DFT-PBEsol predicts that Mn substituting for Ru at the Σ9 (221)[1-10] symmetric tilt grain boundary in CsCl-type RuAl (one solute atom per 0.80 nm²) (remark: not checked against measurements) has a segregation energy from a substitutional site in bulk RuAl (negative if bound) (most stable site) of -0.30 eV.